## Rb3PuV2O8 [P-3m1]
r2SCAN+U results
mean Bader charge on rubidium atoms: 0.87 e
mean Bader charge on plutonium atoms: 2.21 e
mean Bader charge on vanadium atoms: 2.25 e
mean Bader charge on oxygen atoms: -1.16 e

## La2Mg3Al [R-3m]
r2SCAN results
mean Bader charge on lanthanum atoms: 0.88 e
mean Bader charge on aluminum atoms: -2.33 e

## HgH2SCl2 [Cmc2_1]
r2SCAN+rVV10 results
mean Bader charge on mercury atoms: 0.85 e
mean Bader charge on hydrogen atoms: 0.14 e
mean Bader charge on sulfur atoms: -0.02 e
mean Bader charge on chlorine atoms: -0.56 e

## InSnSe3 [P-31m]
r2SCAN+rVV10 results
mean Bader charge on indium atoms: 1.19 e
mean Bader charge on tin atoms: 0.91 e
mean Bader charge on selenium atoms: -0.70 e

## CaPd2Ga3 [P6/mmm]
r2SCAN results
mean Bader charge on calcium atoms: 1.41 e
mean Bader charge on palladium atoms: -0.77 e
mean Bader charge on gallium atoms: 0.04 e

## CaY2Bi2 [P4/mbm]
r2SCAN+rVV10 results
mean Bader charge on yttrium atoms: 1.45 e
mean Bader charge on bismuth atoms: -1.93 e

## Ba2PbAmO6 [P-1]
r2SCAN results
mean Bader charge on barium atoms: 1.59 e
mean Bader charge on lead atoms: 2.08 e
mean Bader charge on americium atoms: 2.29 e
mean Bader charge on oxygen atoms: -1.26 e

## NaAlCr2O8 [C2/m]
r2SCAN results
mean Bader charge on sodium atoms: 0.91 e
mean Bader charge on aluminum atoms: 2.61 e
mean Bader charge on chromium atoms: 2.23 e
mean Bader charge on oxygen atoms: -1.00 e